Calculated properties

| Crystal | Symmetry | System | Theory | Remark | CBM effective mass [m₀] | measured |
|---|---|---|---|---|---|---|
| C4H16Cl6N2Pt | Immm | - | rVV10 | doubtful | 1.52 | - |
| sodium aurate | Cmcm | [010] axis strained uniaxially by +3% | AM05 | - | 0.76 | - |
| HS2V | R3m | with the lattice vectors of TaS2H | HSE06+D3(BJ) | - | 1.24 | - |
| F6ScTl | R-3 | - | HSE | doubtful: it relaxed to a cell whose proportions differ from the given one's by over 8% | 0.84 | - |
| O6Pb2SnZr | Pmm2 | -1% isotropic strain within the (001) plane | GGA-PBEsol | - | 0.34 | - |
| AgF3Li2 | P-3m1 | at 6 GPa | DFT-LDA | - | 1.09 | - |
| C10H10Cl2HgN6O2 | P-1 | - | r2SCAN+D3(BJ) | doubtful | 5.93 | - |
| Mg7S5Se2 | R-3m | -2.4% isotropic strain within the (0001) plane | DFT-LDA | - | 0.31 | - |
| LiCuBi2O2S2 | P-4m2 | - | r2SCAN+D3(BJ) | - | 0.33 | - |
| columbite-type stannic oxide | - | -3% isotropic strain within the (100) plane | HSE | - | 0.22 | unstrained SnO2 (P42/mnm): electron mass = 0.3 m_e (density-of-states) |
| Ag3HfLiTe4 | P-43m | - | GGA-PBEsol | - | 0.90 | - |
| BeHg2Se5Zn2 | R3m | - | r2SCAN+rVV10 | - | 0.07 | - |
| N2OTaY | P4mm | - | HSE | - | 0.30 | - |
| Na2ZnSnSe4 | I-42m | at 4 GPa | revTPSS | - | 0.39 | - |
| F6GaK2Li | Fm-3m | - | GLLB-SC | - | 0.83 | - |
| C20H8S2 | P21/c | at 6 GPa | r2SCAN+D3(BJ) | - | 2.30 | - |
| chalcopyrite-type zinc silicon phosphide | - | +0.8% isotropic strain within the (001) plane | mBJ | - | 0.40 | unstrained ZnSiP2 (I-42d): electron mass = 0.11 m_e (300 K, Hall effect) |
| Bi6O8Se | R-3 | with the lattice vectors of Bi6O8S | GGA-PBEsol | - | 0.39 | - |
| C8H7NO2 | P21 | - | rVV10 | doubtful | 4.07 | - |
| AlCsTe2 | Immm | - | GGA-PBEsol | - | 0.48 | - |
| CuC2N3 | Cmcm | - | r²SCAN | - | 0.37 | - |
| In4CO4 | Cmc21 | - | r²SCAN | - | 0.18 | - |
| CFN | I4mm | - | DFT-LDA | - | 0.87 | - |
| Br3KYb | Pm-3m | -0.75% isotropic strain within the (111) plane | GAM | - | 0.36 | - |